{"formula": "Ta3Cr2Mo4", "sg": "P-3m1, trigonal", "xc": "DFT-PBEsol", "theoretical E_gap [eV]": 0.00}
{"formula": "LuCoF5", "sg": "C2/c, monoclinic", "xc": "GAM", "theoretical E_gap [eV]": 0.31}
{"formula": "V3Mn4Ga", "sg": "Pmmm, orthorhombic", "xc": "PBEsol+DMFT", "theoretical E_gap [eV]": 0.00}
{"formula": "BaSnF6", "sg": "Fm-3m, cubic", "case": "(111) in-plane biaxial strain of +1.6%, no out-of-plane cell relaxation", "xc": "B3LYP", "theoretical E_gap [eV]": 8.14}
{"formula": "Ti3CoS6", "sg": "R3", "case": "R3 order with 55% unlike pairs", "xc": "DFT-r2SCAN", "theoretical E_gap [eV]": 0.00, "expt.": "Co0.3333TiS2 (alloy): band gap = 0 eV (a metal, no gap)"}
{"formula": "Al3B2Sb5", "sg": "I-4m2, tetragonal", "xc": "DFT (LDA)", "theoretical E_gap [eV]": 0.25}
{"formula": "IrPtCu2Al2", "sg": "Fmm2", "xc": "DFT-HSE06", "theoretical E_gap [eV]": 0.00}
{"formula": "W3Pd2", "sg": "I4/mmm", "case": "on the lattice of Nb3Pd2", "xc": "rMS-RPBEl", "theoretical E_gap [eV]": 0.00}
{"formula": "MgGeAs2", "sg": "I-42d, tetragonal", "xc": "DFT-HSE06", "theoretical E_gap [eV]": 1.53}
{"formula": "A15 Nb3Al", "xc": "PBEsol+DMFT", "theoretical E_gap [eV]": 0.00, "expt.": "band gap = 0 eV (a metal, no gap)"}
{"formula": "AgSO3", "sg": "P2_1/m, monoclinic", "xc": "GW (G0W0@PBEsol)", "theoretical E_gap [eV]": 2.51}
{"formula": "La2CI2", "sg": "P-3m1, trigonal", "xc": "HSE06+D3(BJ)", "theoretical E_gap [eV]": 0.85}
{"formula": "FeSi2", "sg": "Cmce, orthorhombic", "case": "-3% biaxial strain parallel to (100)", "xc": "DFT-HSE06", "theoretical E_gap [eV]": 1.67, "expt.": "unstrained FeSi2 (β, Cmce): band gap = 0.85 eV (direct)"}
{"formula": "CuGaSi2O6", "sg": "R3, rhombohedral", "case": "under 5 GPa pressure", "xc": "GLLB-SC", "theoretical E_gap [eV]": 2.81}
{"formula": "TaHgCu", "sg": "P4/nmm, tetragonal", "xc": "optB88-vdW", "theoretical E_gap [eV]": 0.00}
{"formula": "Hf4ZrS8Te2", "sg": "P3m1, trigonal", "xc": "HSE03", "theoretical E_gap [eV]": 0.00}